Simulation summary

Within r2SCAN+U, the (010) surface of K2Ni(SO4)2·6H2O in P21/c (ending in O over H) is found to have a specific surface energy of 0.3 J/m2.
a (131)-oriented YLa₅P₆ surface in C2/m (YLa5P6 termination above YLa5P6) was studied in r2SCAN+rVV10, where its specific surface energy equals 0.8 J/m2.
a (001)-oriented VCaO₃ surface in P1̄ (Ca termination above 3 O) was studied in r2SCAN+U, where its specific surface energy equals 1.0 J/m2.
Within r²SCAN, a (100)-oriented Sn₂Sr₃O₇ surface in Cmcm (O termination above Sr) is found to have a specific surface energy of 0.8 J/m2.
Within r2SCAN+rVV10, the (11-2) surface of Y6Si2TeSe3 in C2/m (ending in Y6Si2TeSe3 over Y6Si2TeSe3) is found to have a specific surface energy of 0.8 J/m2.
a (010)-oriented manganese(II) metasilicate surface in C2/c (MnO₂ termination above Mn) was studied in r2SCAN+U, where its specific surface energy equals 0.9 J/m2.
The (10-1) surface of Nb12WO33 in C2 (ending in O over half a plane of Nb, half a plane of O, O (out of 3 O), half a plane of Nb, 2 O (out of 3 O), half a plane of O, half a plane of Nb and O) was studied in r²SCAN, where its specific surface energy equals 0.9 J/m2.
a (101̄10)-oriented TbTlSe₂ surface in R3̄m (Se termination above TlTb) was studied in r2SCAN+rVV10, where its specific surface energy equals 0.5 J/m2.
a (100)-oriented WSr₂O₅ surface in C2/c (Sr termination above 2 O) was studied in r²SCAN, where its specific surface energy equals 0.8 J/m2.
Within r2SCAN+rVV10, a (011̄5)-oriented Ge₂Se₃ surface in R3̄m (a half-occupied layer of Ge₂Se termination above Se) is found to have a specific surface energy of 0.4 J/m2.
Within r²SCAN, a (110)-oriented hafnium(IV) sulfide surface in Fd3̄m (a half-occupied layer of HfS₂ termination above HfS₂) is found to have a specific surface energy of 0.8 J/m2.
a (130)-oriented Ti₂ZrN₄ surface in Cmcm (ZrN termination above 2 N) was studied in r²SCAN, where its specific surface energy equals 1.6 J/m2.
a (001)-oriented Ti₃P surface in P4₂/n (Ti termination above Ti and TiP) was studied in r²SCAN, where its specific surface energy equals 2.3 J/m2.
Within r²SCAN, a (101̄0)-oriented TaBiSrO₆ surface in P3̄1c (Bi (out of BiTa) termination above a half-occupied layer of O, a half-occupied layer of O, Ta (out of BiTa) and Sr₂O₄) is found to have a specific surface energy of 1.2 J/m2.
The (010) surface of BiVO4 in Pbcn (ending in 2 O over Bi) was studied in r²SCAN, where its specific surface energy equals 0.3 J/m2.
Within r²SCAN, the (001) surface of ScAlGe in Cmcm (ending in half a plane of Al over ScGe) is found to have a specific surface energy of 1.2 J/m2.